- pristine copper (111) substrate, Zn atom (bonded to 2 C, and to 2 Cu of the surface) of intact adsorbed ZnEt2, at a coverage of 0.67/nm²: r2SCAN+rVV10 (remark: at best metastable, as a reacted form is lower) bond length d(Zn-C) 1.99 Å, closest Zn–Cu contact distance to the surface 2.46 Å, Zn-Cu bond length to surface (max) 2.47 Å, perpendicular height above the outermost heavy atom of the adsorbate-free substrate 2.1 Å